Ga(CH$_3$O)F$_2$ + CH$_3$OH → Ga(CH$_3$O)$_2$F + HF (gas-phase protonolysis); ωB97X-D3(BJ); Ga-O distance (new bond, first product): 1.76 Å; Ga–O Mayer bond order in the first product (new bond): 1.16; Hirshfeld charge of Ga in the first product: 0.73 e; H-F distance (new bond, second product): 0.93 Å; Mayer's bond order for the new hydrogen-fluorine bond in the second-listed product: 0.97